DFT results

When carbon on the nitrogen site in Li5NCl2 in R-3m (1 of 4 replaced) is calculated with MACE-MPA-0 (machine-learned potential), the ΔE_sub is 3.96 eV.
We ran DFT (LDA) on iron on the molybdenum site in WMoS4 in P-6m2 (1 of 4 replaced) (remark: doubtful: it includes the strain energy of another functional's geometry) and found that its ΔE_sub is 2.87 eV.
When vanadium on the titanium site in TiTaSi4 in F222 (1 of 6 replaced) is calculated with DFT (PBE), the ΔE_sub is 0.66 eV.
We ran DFT (PBE) on phosphorus on the carbon site (site 4 of 5) in SiC in P3m1 (1 of 20 replaced) (remark: doubtful: it includes the strain energy of another functional's geometry) and found that its ΔE_sub is 2.63 eV.
We ran DFT (PBE) on carbon on the nitrogen site (site 4 of 6) in GaAlN2 in Cm (1 of 18 replaced) and found that its ΔE_sub is 4.09 eV.
We ran PET-OMat-S (machine-learned potential) on As substituting for Si (site 2 of 2) in Ge3Si in P3m1 (1 in 8) and found that its ΔE_sub is 0.16 eV.
We ran rSCAN on iodine on the chlorine site in H6AlO4Cl in C2/c (1 of 4 replaced) (remark: doubtful: it includes the strain energy of another functional's geometry) and found that its ΔE_sub is 1.15 eV.
We ran DFT (PBEsol) on tin on the antimony site in CuPt-ordered In2AsSb (1 of 7 replaced) and found that its ΔE_sub is 0.71 eV.
We ran DFT (PBEsol) on C substituting for P in CuAu-ordered Ga2PAs in P-4m2 (1 in 8) and found that its ΔE_sub is 2.52 eV.
When arsenic on the sulfur site (site 1 of 2) in WSeS in C2/m (1 of 8 replaced) is calculated with PET-OMat-S+D3(BJ) (machine-learned potential), the ΔE_sub is 1.76 eV.
When tin on the indium site in InGaAl2P4 in P-42m (1 of 4 replaced) is calculated with DFT (PBE), the ΔE_sub is 1.28 eV.
When tin on the indium site in InGaAl2N4 in R3m (1 of 4 replaced) is calculated with PET-OMAD-S (machine-learned potential), the ΔE_sub is 0.08 eV.